PBEsol predicts that a V_Zn (q = 0) center in sodium zinc sulfide (Na2ZnS2) [Ibam] (supercell of 30 atoms) (remark: doubtful: the moment doesn't fit the electron count, so bands are partly filled on this k-mesh) has a cell spin magnetic moment of 1.651 Bohr magnetons and a largest atomic spin magnetic moment of 0.282 Bohr magnetons.

LDA predicts that BiNbS2Se2 [Pm] (remark: doubtful: it includes the strain energy of another functional's geometry) has a formation enthalpy of -0.61 eV per atom.